DFT results

We ran DFT-PBEsol on a neutral strontium-site vacancy in SrZn₃Ga₂ (P6/mmm, #191) (36-atom supercell, elemental reference states) (remark: doubtful) and found that its formation energy is 2.2 eV.